{"formula": "fourth intermediate in the aqueous cleavage of the Si-N bond of Si(NH2)3-NHSiH3 (a cluster model of silicon nitride) by water (helped by H2SO4)", "case": "3 further explicit waters, etchant at 1 mol/L, its parts already together, associative path; at this point: adduct", "xc": "ωB97M-V/SMD//B3LYP-D4", "Wiberg bond index of the Si–N bond to the leaving group": 0.69, "IAO atomic charge at the Si centre [e]": 1.73, "IAO atomic charge on the departing N atom [e]": -1.19}